Calculated properties

formula & space group & case & theory & remark & result \\
\hline
HgZnSeTe & Pmn2$_{1}$, #31 & -1% uniaxial deformation along [100] & HSE06 hybrid DFT & doubtful & calculated band gap 0.4 eV \\
barium tin titanium oxide (BaSnTi$_{2}$O$_{6}$) & Cm, #8 & - & HSEsol & - & calculated band gap 2.7 eV \\
Pt-Ag-In compound Pt$_{3}$AgIn$_{2}$ & P4/mmm, #123 & - & mBEEF & - & energy of formation -0.3 eV per atom \\
Sr2OsZnO6 & C2/m & - & CHGNet 0.3.0 (machine-learned potential) & - & lowest optical phonon at the zone centre (negative if imaginary) 53.88 cm⁻¹ \\
lanthanum osmium rhodium silicide (La$_{2}$OsRhSi$_{4}$) & Amm2, #38 & - & r2SCAN meta-GGA & - & longest distance from Os to its first shell of neighbours 2.423 Å \\
Nb-Mo-Cr compound NbMo$_{6}$Cr & Cmmm, #65 & - & DFT (PBEsol) & - & bulk modulus 264 GPa \\
potassium gold zirconium telluride (K$_{2}$Au$_{2}$ZrTe$_{4}$) & C222, #21 & - & r²SCANh & - & onset of strong absorption (10 per μm) 2.102 eV; reflectance at 589 nm 33.76 %; refractive index at 589 nm 3.709; extinction coefficient at 589 nm 0.472; refractive index at 193 nm 2.053; extinction coefficient at 193 nm 1.464 \\
Ti2ZrTaW4Si4 & Amm2 & - & PET-MAD-S 1.6 (machine-learned potential) & - & shear modulus (Hill average) 115.8 GPa; Young's modulus (Hill average) 291.6 GPa; Poisson's ratio (Hill average) 0.259; longitudinal speed of sound in a polycrystal 5.652 km/s; transverse speed of sound in a polycrystal 3.223 km/s; elastic Debye temperature 431.5 K \\
silver copper bromide (Ag$_{3}$CuBr$_{8}$) & R$\bar{3}$m, #166 & pressure: 2 GPa & DFT (PBEsol) & - & volume 23 Å³ per atom \\
Rh-Sn compound Rh$_{7}$Sn$_{3}$ & C2/m, #12 & pressure: 3 GPa & DFT (PBEsol) & - & density of states within about 0.2 eV of the Fermi level 0.639 states/eV per atom \\
SiP$_{4}$Se$_{7}$ & P$\bar{3}$m1, #164 & - & BEEF-vdW & - & energy of formation 0.1 eV per atom \\
Ti3FeCu & Fmmm & - & DFT (PBEsol) & - & calculated band gap 0.0 eV \\
BaGe$_{2}$Te$_{3}$ & P$\bar{3}$m1, #164 & - & PET-MAD-S 1.6 (machine-learned potential) & - & lowest optical phonon at the zone centre (negative if imaginary) -84.89 cm⁻¹ \\
cadmium zinc oxide (CdZn$_{4}$O$_{5}$) & Immm, #71 & - & BEEF-vdW & - & mean electron mass 0.16 electron masses \\
C6H4BBrO2 & C2/c & -2.25% biaxial strain in the (001) plane & r²SCAN+D3(BJ) & - & calculated smallest direct gap 3.941 eV \\
Mg3RuPd2Sn3 & P-62m & - & PET-OMAD-S (machine-learned potential) & - & lowest optical phonon at the zone centre (negative if imaginary) 93.88 cm⁻¹ \\
Pd-Al compound Pd$_{3}$Al & P6$_{3}$/mmc, #194 & - & HISS & - & calculated band gap 0.0 eV \\
CaZrPI & R3m & - & MACE-MPA-0 (machine-learned potential) & - & volume 25 Å³ per atom \\
Mo$_{3}$GeSi$_{5}$ & I4mm, #107 & - & HSE06 hybrid DFT & - & calculated band gap 0.0 eV \\
Li-Rh-Ga compound Li$_{2}$RhGa & F$\bar{4}$3m, #216 & ε$_{biax}$ = +1.2% in the (001) plane & HSE12s & - & calculated band gap 0.0 eV \\
Mo-Al compound Mo$_{3}$Al$_{2}$ & P4/mbm, #127 & - & r2SCAN meta-GGA & - & volume 15 Å³ per atom \\
zirconium ruthenium silicide (ZrRuSi) & Pnma, #62 & +2.4% uniaxial deformation along [001] & HSE06 hybrid DFT & - & density of states within about 0.4 eV of the Fermi level 0.251 states/eV per atom \\
Zr2PtPdGa2 & P-6m2 & - & PBEsol+DMFT & - & calculated band gap 0.0 eV \\
TaNiSi3 & P2/m & - & DFT (PBEsol) & - & volume 14 Å³ per atom \\